First-principles data

Task: estimate the DFT (r2SCAN) result for polar orthorhombic (Pca21) ZrO₂ with Tm on 6.25% of the cation sites and compensating vacancies on 1.56% of the O sites (stress-free, one quasi-random Zr30Tm2O63 cell, uniform polarization reversal with the polar and spacer layers swapping roles) (remark: the same calculation in r2SCAN+rVV10 missed its lab check; real films switch at far lower fields).
Answer: intrinsic coercive field from the path's steepest slope (forward) 7.0 MV/cm and intrinsic coercive field from the path's steepest slope (backward) 6.3 MV/cm

Q: What does r²SCAN+rVV10 give for a 5-atom Sn cluster on bare C54-TiSi2(001) (lowest heaped or upright form) (remark: the thin slab distorts; the surface is metastable, as it has a lower form)?
A: The shortest Sn-Sn distance within the cluster is 2.88 Å, the shortest distance to a surface Si atom is 2.61 Å, the net Bader charge on the cluster is -0.43 e, the net Hirshfeld spin moment on the cluster is 0.0 μB and the adhesion energy against the free cluster frozen in this shape (positive if bound) is 8.91 eV.

Task: estimate the r²SCAN + transition-state theory result for interstitial hydrogen in amorphous indium aluminum zinc oxide (In:Al:Zn = 3:1:2) (mean over samples) (remark: a learned potential made the glass; the activation energy is too high, to judge by measurements on In-Ga-Zn oxides).
Answer: log10 of the defect's diffusivity in cm²/s (at 100 °C, Fermi level at the conduction band minimum, with trapping at charge -1) -18.5, log10 of the defect's diffusivity in cm²/s (at 200 °C, Fermi level at the conduction band minimum, with trapping at charge -1) -15.0, log10 of the defect's diffusivity in cm²/s (at 300 °C, Fermi level at the conduction band minimum, with trapping at charge -1) -12.6 and log10 of the defect's diffusivity in cm²/s (at 400 °C, Fermi level at the conduction band minimum, with trapping at charge -1) -11.0

Task: estimate the r²SCAN ΔSCF on r²SCAN+rVV10 geometries result for a surface Si atom (bonded to Si and 2 Ge, and to F of the adsorbate; 3.3 Å below the adsorbate-free surface's top heavy atom) beside reacted NF3 (split into FN (on Ge and Si), F (on Si) and F (on Ge)) on Si0.5Ge0.5(100)-(2×1), with one Cl on each dimer atom (coverage 0.82 per nm²) (remark: one random arrangement of the alloy; other products may be lower).
Answer: core-level Si 2p3/2 binding energy (from the vacuum level of the adsorbate-free surface, calibrated to one measured line) 106.29 eV, core-level Si 2p3/2 binding-energy shift (relative to the substrate's own line) 0.98 eV, initial-state part of the Si 2p3/2 shift (relative to the substrate's own line) 0.64 eV and final-state (screening) part of the Si 2p3/2 shift (relative to the substrate's own line) 0.34 eV

Q: What does DD-PBE0 on HSE06 geometries give for a vacancy–N defect pair (Va_O–N_O) in HfZrO₄ (No. 7) (polar orthorhombic phase, Hf and Zr in alternate (001) planes, charge 0, spin 1/2, on the O site with 1 Hf and 2 Zr at a mean 2.11 Å and the O site with 2 Hf and 2 Zr at a mean 2.19 Å, about C1 symmetry, nucleus: Hf with 6 O at 2.06 to 2.27 Å and 1 N at 2.15 Å, 6.39 Å from the atom with the most spin)?
A: The net spin on the atom (in its Voronoi cell) is 0.010 electrons.

Q: What does binary-encounter-Bethe (BEB) theory on G0W0 levels//ωB97X-D3(BJ) give for gaseous ClF2 (name: chlorine difluoride) (remark: not checked against measurements)?
A: The electron energy at the peak of the ionization cross section is 102 eV.

Task: estimate the r²SCAN+rVV10 result for the etch step (*N)SiF3 + HF(g) + HF(g) → *NH + HF(g) + SiF4(g) (HF breaking the last Si-N back bond, with a second HF as the proton's relay; once the site has reacted with 2 HF) on a-Si₃N₄ (NH₂ areal density = 4.3 nm⁻², NH areal density = 4.3 nm⁻²) (at the Si that starts bonded to F at 1.57, F at 1.58, F at 1.59 and N at 1.68 Å, whose 1.68 Å bond breaks, 1.16 nm² cell) (remark: its edge-sharing tetrahedra may be unusually reactive; one patch of a glass that a learned potential made; one site of one small amorphous model; the reference surface relaxed to a lower form; the surface is metastable, as it has a lower form).
Answer: theoretical gap of the thin slab with its surface states (after the step, with any gaseous product gone) 3.91 eV

Q: What does DFT (PBEsol) give for interstitial Pd (Pdᵢ) in cubic Sc₂O₃ (No. 206) (in the lowest form on its migration path) (remark: a rival form or path lies close; not checked against measurements)?
A: The lowest principal value of the elastic dipole (positive if it expands the crystal) (charge 0) is 6.4 eV, the middle principal value of the elastic dipole (positive if it expands the crystal) (charge 0) is 20.2 eV and the highest principal value of the elastic dipole (positive if it expands the crystal) (charge 0) is 20.2 eV.

Q: What does HSE06 on r²SCAN+rVV10 geometries give for Se-doped layered hexagonal Zn₀.₆₇Mg₀.₃₃O, held flat, with Se on 2.08% of anion sites (stress-free, one quasi-random Zn32Mg16O47Se cell) (remark: not checked against measurements)?
A: The energy relative to the wurtzite phase is 87.9 meV per formula unit.

Q: What does ωB97M-V/C-PCM//B3LYP-D4 give for the aqueous-phase oxidation of In(OH)₂(H₂O)-PH₂ (a model cluster for InP) with Br₂ at the In-P bond (3 further explicit waters, etchant at 1 mol/L, multistep oxidation) (remark: this method missed its lab check; the change with temperature is unreliable; rough, as its top isn't a saddle; the metal has fewer neighbors than in many solids, so may react far more easily than its film; the metal may hold too few waters; ωB97M-V's barriers on metals are below measured ones)?
A: The log10 of the Eyring rate per bond in s⁻¹ (80 °C, 1 mol/L of etchant) is 10.8.

Q: What does r²SCAN with a full core hole give for an O atom (neighbours Zn at 1.93 Å (which has 5 O), Ga at 1.94 Å (3 O), Zn at 2.10 Å (4 O), Zn at 2.10 Å (4 O); 3.27 Å from the defect) at an O vacancy (charge 0; the missing O was bonded to 2 Ga and 2 Zn; nearest metals Zn at 1.5 Å, Ga at 1.5 Å, Zn at 2.3 Å, Ga at 2.3 Å and Ga at 3.5 Å) in a-In–Ga–Zn–O with cation ratio In:Ga:Zn = 1:3:2 (1 eV broadening, energy scale calibrated to ZnO's measured peak) (remark: not checked against measurements; a learned potential made the glass)?
A: The peak cross-section of the O K-edge absorption (1st of 2 peaks) is 1.12 Mb and the peak cross-section of the O K-edge absorption (2nd of 2 peaks) is 0.54 Mb.

Q: What does HSE06 + a hydrogenic model with r²SCAN's band mass give for As-site Br in In3AlAs4 (P-43m) (an ordered alloy) (remark: spin-orbit coupling matters here, and is left out)?
A: The transition level above valence band (+2/+1) is 1.02 eV, the transition level below conduction band (+2/+1) is 0.02 eV, the transition level above valence band (+1/0) is 1.04 eV and the transition level below conduction band (+1/0) is 0.00 eV.